DFT results

| Compound | Symmetry | Theory | Result |
|---|---|---|---|
| orthorhombic Sc₃SiC | Cmcm | r²SCAN | mean Bader charge on scandium atoms 1.48 e; mean Bader charge on silicon atoms -2.12 e; mean Bader charge on carbon atoms -2.33 e |
| orthorhombic Pd₃BiAs | Immm | r²SCAN | reflectance at 450 nm 54 %; reflectance at 550 nm 57 %; reflectance at 633 nm 61 %; reflectance at 650 nm 62 % |
| orthorhombic La₂Pd₆GaSi | Pmmn | r²SCAN | n(Ga 4s) per atom summed over filled states 1.2; occupied Ga 4s band center relative to the Fermi level -7.01 eV; n(Ga 4p) per atom summed over filled states 2.3; occupied Ga 4p band center relative to the Fermi level -2.72 eV; n(Si 3p) per atom summed over filled states 2.9; occupied Si 3p band center relative to the Fermi level -3.54 eV |
| monoclinic K₂NpCl₆ | C2/m | r²SCAN+U | mean Bader charge on potassium atoms 0.89 e; mean Bader charge on neptunium atoms 2.33 e; mean Bader charge on chlorine atoms -0.69 e |